At the r²SCAN with HSE06 band edges level, S on F's site in Na5Pr4Si4O16F (space group I-4) (remark: further charges may be stable) shows a luminescence band width at room temperature for capture of an electron by the defect with charge 0 of 0.72 eV.
According to r²SCAN+rVV10 with HSE06 band edges, a N_Ge center in Ga₄GeSb₂Te (space group I-42m) (growth conditions giving the lowest defect formation energy) has a formation energy for EF in the middle of the band gap of 2.60 eV.
According to r2SCAN, the Ca₅Ag₄Zn(0 0 1) surface (space group P4/mmm) (outermost layer Ca, subsurface Ag, Ca and Zn) has an electron work function of 3.0 eV.
At the r2SCAN level, the K₈Na₃Tl₁₃(10-11) surface (space group R-3m) (outermost layer a half-occupied layer of Na, subsurface 2 K) shows a mean tensile surface stress (τ11 + τ22)/2 of 0.1 N/m.
At the DD-RSH-CAM level, a P_Se center in AsSe₂ (space group C2) (4c position, (x, y, z) = (0.03, 0.28, 0.93)) shows a (-/+) transition level above the valence band of 0.66 eV and a (-/+) transition level below the conduction band of 1.17 eV.
At the r²SCAN+rVV10 level, the (111) surface of TmSb (space group Fm-3m) (ending in half a plane of Tm over Sb) shows a surface energy σ of 1.7 J/m².
According to r²SCAN with HSE06 band edges, a Vac_P center in LaSi₂P₆ (space group Cmc2₁) (Wyckoff position 4a (0, 0.08, 0.72)) has a (-/+) transition level above the valence band of 0.69 eV, a (-/+) transition level below the conduction band of 0.77 eV, a (2-/-) double acceptor level above the valence band of 0.70 eV, a (2-/-) double acceptor level below the conduction band of 0.75 eV, a (3-/2-) triple acceptor level above the valence band of 1.14 eV and a (3-/2-) triple acceptor level below the conduction band of 0.32 eV.
According to r2SCAN, the (130) surface of Sr2MnZrS5 (space group Cmc21) (ending in 2 S over S) has a site-projected magnetic moment of the outermost Mn atoms of 4.01 Bohr magnetons.
At the r2SCAN level, the (10-10) surface of Ta3AlC2 (space group P63/mmc) (ending in half a plane of TaAl over TaC) shows an electron work function of 4.4 eV.
At the r²SCAN+rVV10 level, a Vac_Be⁰ center in CuBe₂GaTe₄ (space group I-42m) (beryllium chemical potential at its upper limit) shows an unrelaxed formation energy E_f of 1.65 eV and a variation of the total magnetic moment of 0.0 Bohr magnetons.
According to r2SCAN, the (02-21) surface of Ba4IrO6 (space group R-3c) (ending in half a plane of Ba2Ir over O) has an outward relaxation of surface Ir atoms relative to the slab center of -0.50 Å.
At the HSE06 level, the SrLaAuTe₂S(1 0 0) surface (space group Cmcm) (outermost layer SrLaAuTe₂S, subsurface SrLaAuTe₂S, from the bulk band edges) shows an electron affinity χ of 3.1 eV.